Crystal; Symmetry; Case; Theory; Remark; Result
Ta5Mo4; I4/mmm; (101) surface, 12.1 Å film; r2SCAN meta-GGA; -; average DOS within approximately ±0.2 eV of the Fermi level 0.803 states/eV per atom
Zr3MoC2N2; Cm, No. 8; (010)-oriented surface, 4.8 Å thick layer; GGA-PBEsol; -; average DOS within approximately ±0.2 eV of the Fermi level 0.444 states/eV per atom
Pt2Ni3Si2; C2/m; -; PBEsol+DMFT; -; theoretical energy band gap 0.0 eV
SrCu3O4; Pm-3n, No. 223; neutral interstitial F atom, 32-atom simulation cell, with respect to the elemental phases; r2SCAN meta-GGA; -; E_form -0.6 eV
ordered Sn0.0625Ge0.9375; P-42m, No. 111; In replacing Ge (site 1 of 6), x_In = 3.33%; HSE06 hybrid DFT; -; average DOS within approximately ±0.4 eV of the Fermi level 0.089 states/eV per atom
LiTiSi2O6 clinopyroxene; C2/c, No. 15; (001)-oriented surface, 9.9 Å thick layer; r2SCAN meta-GGA; -; "average nearest-neighbor distance ⟨d_NN⟩ 1.684 Å; slab thickness d between the centres of the outermost atoms 8.906 Å; shortest nearest-neighbor distance 1.552 Å"
Nb4W3Mo4; C2/m; (110) surface, 4.4 Å film; r2SCAN+SOC; -; work function 4.2 eV
YRhAu2; I-4m2; (100) surface, 12.5 Å film; HSE06 hybrid DFT; -; average DOS within approximately ±0.2 eV of the Fermi level 0.271 states/eV per atom
ZrAgZn2; Fm-3m, No. 225; -; HSE06 hybrid DFT; -; average DOS within approximately ±0.4 eV of the Fermi level 0.356 states/eV per atom
Nb5MoC6; P-62m; -; HSE06 hybrid DFT; -; average volume per atom 11 Å³/atom
SnC; R-3m; (11-20) surface, 7.1 Å film; DFT-LDA; -; average DOS within approximately ±0.2 eV of the Fermi level 0.163 states/eV per atom
Pt2Se3S; P-3m1; -; DFT-LDA; -; average DOS within approximately ±0.4 eV of the Fermi level 0.215 states/eV per atom
TiNbV; P4/nmm; (110) surface, 8.9 Å film; DFT-LDA; doubtful: it includes the strain energy of another functional's geometry; surface formation energy 2.2 J m⁻²
lacroixite (NaAlPO4F); -; As replacing P, 1-in-4 replacement; HSE06 hybrid DFT; doubtful; substitutional energy 4.0 eV
SnGe3S6SeTe; R3m, No. 160; -; PET-OMat-S (machine-learned potential); -; "Voigt–Reuss–Hill shear modulus 26.35 GPa; polycrystalline Young's modulus (Hill) 66.09 GPa; C11 82.35 GPa; C12 26.59 GPa; C13 22.24 GPa; C33 96.85 GPa"
CaZnGe; P-62m, No. 189; -; SevenNet-l3i5 (machine-learned potential); -; formation energy from the elements -0.5 eV per atom
ordered MoSe0.5Te1.5; P2/m, No. 10; -; WC; -; electron effective mass 0.55 m₀
LaNiO6I; P312; -; SOGGA; -; net magnetization 0.2 μB/atom
Ca3MgIn12; P4/mmm, No. 123; neutral interstitial Ca, 32-atom simulation cell, with respect to the elemental phases; r2SCAN+SOC; -; E_form 0.2 eV
HfZr2S6; P-31m, No. 162; -; HSE06+D3; -; theoretical energy band gap 1.9 eV
Ni2HfGe2; P4/nmm, No. 129; neutral vacancy on the Ni sublattice (5-fold site), 40-atom simulation cell, with respect to the elemental phases; TM; doubtful: it includes the strain energy of another functional's geometry; E_form 1.3 eV
Co4Al3Ge; Pmmm; Fe substituting for Co (next to 8 Al), 1 in 16; r2SCAN meta-GGA; doubtful; "average DOS within approximately ±0.4 eV of the Fermi level 0.360 states/eV per atom; spin polarization near E_F 41.99 %; M_tot per cell 6.094 μB; largest single-site spin moment (m_max) 1.083 μB"
BaPd2InAl; P4/nmm, No. 129; -; r2SCAN meta-GGA; -; "length of lattice vector a 4.619 Å; unit-cell parameter c 10.71 Å; crystallographic density D_x 7.154 g/cm3; average nearest-neighbor distance ⟨d_NN⟩ 2.801 Å; shortest nearest-neighbor distance 2.563 Å"
HfZr2N; Immm; (010) surface, 4.4 Å film; r2SCAN+SOC; -; average DOS within approximately ±0.2 eV of the Fermi level 0.590 states/eV per atom
CaLaPd4Ge2; P-6m2, No. 187; -; r2SCAN+SOC; -; average DOS within approximately ±0.2 eV of the Fermi level 0.543 states/eV per atom
Mn2Co3Ge; P-3m1; -; GGA-PBEsol; -; "length of lattice vector a 3.989 Å; unit-cell parameter c 9.787 Å"
InAl4P5; I-4m2; Ge substituting for In, 1 in 5; HSE06 hybrid DFT; -; "theoretical maximum gap around the Fermi energy 2.188 eV; theoretical electronic gap between occupied and empty levels 0.000 eV"
anti-bixbyite magnesium nitride; -; Co replacing Mg, 1-in-24 replacement; MS-PBEl; doubtful: it includes the strain energy of another functional's geometry; substitutional energy 2.1 eV
MnC6N6H8O2; C2/m, No. 12; neutral vacancy on the O sublattice, 46-atom host supercell; r2SCAN meta-GGA; -; "M_tot per cell 10 μB; largest single-site spin moment (m_max) 4.370 μB"
Hf2Co3Si4; P21/c, No. 14; (001)-oriented surface, 9.6 Å thick layer; GGA-PBEsol; -; work function 4.5 eV
Pd3AuZn; C2/c; (001) surface, 9.0 Å film; r2SCAN meta-GGA; -; surface formation energy 1.2 J m⁻²
Sr3Nb2O7; I4/mmm, No. 139; neutral interstitial Nb, 24-atom simulation cell, with respect to the elemental phases; HSE06 hybrid DFT; doubtful: it includes the strain energy of another functional's geometry; E_form 9.7 eV